We ran HSE06 hybrid DFT on MgRuO₄ (magnesium ruthenium oxide) in I4₁/a (remark: doubtful: it includes the strain energy of another functional's geometry) and found that its E_f is -1.30 eV atom⁻¹. When the Pt-Pd-In compound Pt₂PdIn₄ in R-3m is calculated with DFT (PBEsol), the E_f is -0.42 eV atom⁻¹. We ran PET-OMat-S (machine-learned potential) on TaCo in Cmcm and found that its E_f is -0.17 eV atom⁻¹. When Co4AgSe8 in F-43m is calculated with r²SCAN+rVV10 (remark: doubtful: it includes the strain energy of another functional's geometry), the E_f is -0.28 eV atom⁻¹. When Hf₆GaSb₂ (hafnium gallium antimonide) in P-62m is calculated with HSE06 hybrid DFT, the E_f is -0.60 eV atom⁻¹. When PtSnS₃Se in Cm is calculated with r²SCAN-L (remark: doubtful: it includes the strain energy of another functional's geometry), the E_f is -0.46 eV atom⁻¹. When Rh2Cu5 in C2/c is calculated with mBEEF (remark: doubtful: it includes the strain energy of another functional's geometry), the E_f is 0.07 eV atom⁻¹. We ran r2SCAN meta-GGA on Au4Pd3 in Immm and found that its E_f is -0.11 eV atom⁻¹.